{"compound": "SiO2 on Si0.75Ge0.25(110) strained to Si", "system": "Si dangling bond (backed by three Si, a centre of the Pb family) near the interface, 0.7 Å into the Si0.75Ge0.25 from interface 2, total charge 0, reaction: Si• + H2 → Si-H + H", "method": "RPBE", "remark": "one path at one site in one model; the released atom ends up bonded, not free; the same calculation in HSE06 missed its lab check", "forward barrier [eV]": 0.90, "reverse barrier [eV]": 0.64, "reaction energy (final less initial state) [eV]": 0.26}
{"compound": "SiO2/Si(001) interface (model 2)", "system": "Si dangling bond (backed by three Si, a model of the Pb1 centre) near the interface, 1.1 Å into the Si from interface 2, total charge +1, reaction: Si-H + H on an anion → bare Si + H2", "method": "hybrid DFT (HSE06)", "remark": "one path at one site in one model; the H2 is bound to the site; this method missed its lab check", "forward barrier [eV]": 0.63, "reverse barrier [eV]": 0.36, "reaction energy (final less initial state) [eV]": 0.27}
{"compound": "missing O atom near the interface of noncrystalline Al2O3 with the β-Ga2O3(-201) surface", "system": "1.0 Å into the amorphous Al2O3 from interface 2, total charge +1, reaction: H in the O vacancy → the vacancy + H on a nearby anion", "method": "hybrid DFT (HSE06)", "remark": "one path at one site in one model; not checked against measurements", "forward barrier [eV]": 2.94, "reverse barrier [eV]": 0.21, "reaction energy (final less initial state) [eV]": 2.73}
{"compound": "normal Hf-O bond near the interface of a-HfO2 on a-In3GaZn2O8", "system": "1.7 Å into the amorphous HfO2 from interface 1, total charge 0, reaction: among the atoms of Hf-O + H2, a step that breaks Zn-O and H-H and forms In-H, Zn-O and O-H", "method": "RPBE", "remark": "one path at one site in one model; a more direct path may be much lower; not checked against measurements", "forward barrier [eV]": 0.41, "reverse barrier [eV]": 0.37}
{"compound": "oxygen vacancy near the a-HfO2/a-InGaZn4O7 interface", "system": "6.7 Å into the amorphous InGaZn4O7 from interface 1, total charge +1, reaction: H in the O vacancy → the vacancy + H on a nearby anion", "method": "hybrid DFT (HSE06)", "remark": "one path at one site in one model; not checked against measurements", "forward barrier [eV]": 1.03}
{"compound": "oxygen vacancy near the a-HfO2/a-SiO2 interface", "system": "1.2 Å into the amorphous HfO2 from interface 1, total charge +2, reaction: H in the O vacancy + H on a nearby anion → the vacancy + H2", "method": "DFT (r2SCAN)", "remark": "one path at one site in one model; an end point may not be fully relaxed; may include a change elsewhere in the stack; the path dips below its start; the reactants have a lower arrangement; not checked against measurements", "forward barrier [eV]": 0.63, "reaction energy (final less initial state) [eV]": -0.21}
{"compound": "vacant N site near the interface of SiO2 on both polar faces of GaN", "system": "3.9 Å into the GaN from interface 1, the Ga face, (0001), of GaN against SiO2, total charge +2, reaction: H in the N vacancy → the vacancy + H on a nearby anion", "method": "DFT (r2SCAN)", "remark": "one path at one site in one model; not checked against measurements", "forward barrier [eV]": 2.19, "reverse barrier [eV]": 1.28, "reaction energy (final less initial state) [eV]": 0.91}
{"compound": "dangling bond on an N atom bonded to two Si and one Ga, near Si3N4/polar-Al0.25Ga0.75N interfaces", "system": "1.4 Å into the amorphous Si3N4 from interface 1, the metal face, (0001), of Al0.25Ga0.75N against Si3N4, total charge 0, reaction: N• + H2 → N-H + H", "method": "RPBE", "remark": "one path at one site in one model; not checked against measurements", "forward barrier [eV]": 0.52, "reverse barrier [eV]": 0.20, "reaction energy (final less initial state) [eV]": 0.32}
{"compound": "regular O atom near the a-SiO2/a-InGaZnO4 interface (model 2)", "system": "6.4 Å into the amorphous InGaZnO4 from interface 2, total charge +1, reaction: O-H → H on another O, sought towards the channel's middle", "method": "DFT (r2SCAN)", "remark": "one path at one site in one model; may include a change elsewhere in the stack; not checked against measurements", "forward barrier [eV]": 0.14}
{"compound": "Si DB backed by three N atoms near the interface of Si3N4 with the polar faces of GaN", "system": "5.1 Å into the amorphous Si3N4 from interface 2, the N face, (000-1), of GaN against Si3N4, total charge 0, reaction: Si• + HF → Si-F + H", "method": "RPBE", "remark": "one path at one site in one model; the start was held apart, and is no minimum; a higher saddle may be missing; more than one step, with one saddle converged; the path dips below its start; not checked against measurements", "forward barrier [eV]": 0.38}
{"compound": "Ga dangling bond back-bonded to three N atoms near the Al2SiO5/GaN(0001) interface", "system": "0.9 Å into the GaN from interface 1, the Ga face, (0001), of GaN against Al2SiO5, total charge 0, reaction: Ga• + HF → Ga-F + H", "method": "LC-ωPBE", "remark": "one path at one site in one model; not checked against measurements", "forward barrier [eV]": 0.13, "reverse barrier [eV]": 0.60, "reaction energy (final less initial state) [eV]": -0.47}
{"compound": "regular O site near the interface between amorphous InGaZnO4 and amorphous Al2O3 on top of it", "system": "5.1 Å into the amorphous Al2O3 from interface 1, total charge +1, reaction: O-H → H on another O, sought towards the channel's middle", "method": "HISS", "remark": "one path at one site in one model; not checked against measurements", "forward barrier [eV]": 0.69, "reverse barrier [eV]": 0.90, "reaction energy (final less initial state) [eV]": -0.21}
{"compound": "Ge-centred dangling bond with Si₂Ge back-bonds near the SiO2/Si0.5Ge0.5(001) interface with Si0.5Ge0.5 at its own relaxed lattice constant", "system": "0.5 Å into the Si0.5Ge0.5 from interface 2, total charge 0, reaction: Ge• + H2 → Ge-H + H", "method": "hybrid DFT (HSE06)", "remark": "one path at one site in one model; the released atom ends up bonded, not free; this method missed its lab check", "forward barrier [eV]": 1.47}
{"compound": "a Si dangling bond (backed by three Si) near the interface of HfO2/SiO2 on Si(001)", "system": "0.6 Å into the Si from interface 4, the lower (001) face of Si against SiO2, total charge 0, reaction: Si• + H2 → Si-H + H", "method": "LC-ωPBE", "remark": "one path at one site in one model; the released atom ends up bonded, not free; an end point may not be fully relaxed; more than one step, with one saddle converged; the same calculation in HSE06 missed its lab check", "forward barrier [eV]": 1.06}
{"compound": "Ge2Si≡Si• center near the interface of HfO2/SiO2 with Si0.75Ge0.25(001) coherently strained to Si", "system": "0.6 Å into the Si0.75Ge0.25 from interface 4, the lower (001) face of Si0.75Ge0.25 against SiO2, total charge 0, reaction: Si-F + H2O → Si-OH + HF", "method": "HISS", "remark": "one path at one site in one model; not checked against measurements", "forward barrier [eV]": 1.75, "reverse barrier [eV]": 1.42, "reaction energy (final less initial state) [eV]": 0.33}
{"compound": "normal Ga-O bond near the interface of a-Al2O3 on a-InGa3Zn2O8", "system": "0.9 Å into the amorphous InGa3Zn2O8 from interface 2, total charge 0, reaction: Ga-O + H2O → Ga-OH + H-O", "method": "HISS", "remark": "one path at one site in one model; the reactants have a lower arrangement; not checked against measurements", "forward barrier [eV]": 0.20, "reaction energy (final less initial state) [eV]": -0.69}